First-principles data

| Formula | Space group | Theory | DOS near EF (about ±0.2 eV) [states/eV per atom] |
|---|---|---|---|
| PtCu₄ | No. 71 | DFT (PBE) | 0.350 |